Calculated properties

1. Sc2S1.5Se1.5 [#70], statistically disordered mixed crystal: DFT (r2SCAN) atomic volume 23 Å³ per atom
2. Zn4P6N12Se [I-43m], (211) surface, ending in half a plane of N over N, from the bulk band edges: hybrid DFT (HSE06) electron affinity (EA) 1.7 eV
3. (1 0 0) orthorhombic TlF3 surface [#62], F-terminated, with 2 F, Tl and F beneath, from the bulk band edges: DFT (r2SCAN) electron affinity (EA) 8.7 eV
4. (1 0 0) cubic LiAlSi surface [#216], terminated by half a plane of LiAl, with Si beneath: DFT (r2SCAN) E_vac − EF 3.6 eV
5. LaY(AsO4)2 [I-4], (112) surface, ending in O over 2 O, from the bulk band edges: DFT (r2SCAN) electron affinity (EA) 2.8 eV
6. B-type AlP3O9 [#14], neutral vacancy on the aluminum sublattice, aluminum chemical potential at its upper limit: DFT (r2SCAN) unrelaxed E_form 17.00 eV, Δμ_tot 3 Bohr magnetons
7. (0 0 1) tetragonal Co4Al3Si surface [#123], Co-terminated, with Si beneath: DFT (r2SCAN) E_vac − EF 4.4 eV
8. triclinic MnSb2F12 [#2]: r2SCAN+U+rVV10 layer thickness between outermost atomic planes 7.42 angstrom, center-to-center distance between adjacent layers in the bulk 8.15 angstrom, closest interlayer contact distance 2.81 angstrom
9. Sc2Te2.25Se0.75 [#70], statistically disordered mixed crystal: r2SCAN+rVV10 atomic volume 28 Å³ per atom
10. triclinic Y3BiO7 [#2], oxygen interstitial, equilibrated with the crystal's decomposition phases: r2SCAN with HSE06 band edges formation energy at the VBM for charge state +2 -0.15 eV, formation energy at the VBM for charge state 0 1.29 eV, formation energy at the VBM for charge state -1 3.68 eV, formation energy at the VBM for charge state -2 4.93 eV
11. theta-AlF3, hydrogen interstitial, growth conditions giving the lowest defect formation energy: r2SCAN with HSE06 band edges formation energy with the Fermi level at midgap 2.07 eV
12. rhombohedral NiCo4VS8 [#160], neutral vacancy on the cobalt sublattice, lattice site 3a (0 0 0.24), μ_Co at the Co-rich limit: DFT (r2SCAN) ΔEf 1.8 eV
13. tetragonal AgMg2AlSe4 [#121], nitrogen-on-selenium substitution: r2SCAN+rVV10 with HSE06 band edges (remark: further charges may be stable) no. of unpaired e⁻ (charge 0) 1, no. of unpaired e⁻ (charge -1) 0.00
14. 4M-YSeF, sulfur-on-fluorine substitution, crystallographic site 2e, x/a = 1.02, y/b = 0.25, z/c = 0.55: r2SCAN with HSE06 band edges luminescence band width at room temperature for capture of an electron by the defect with charge 0 0.58 eV
15. C-type Sc2O3, arsenic-on-oxygen substitution: r2SCAN with HSE06 band edges (remark: further charges may be stable) (+3/+1) CTL above the VBM 2.59 eV, (+3/+1) CTL below the CBM 3.10 eV, (+1/-1) CTL above the VBM 3.49 eV, (+1/-1) CTL below the CBM 2.20 eV
16. orthorhombic SrIn2S4 [#70], tin-on-indium substitution, 32h site at (0.12, 0.25, 0.49): hybrid DFT (HSE06) (remark: further charges may be stable) (+1/-1) CTL above the VBM 2.53 eV, (+1/-1) CTL below the CBM 0.69 eV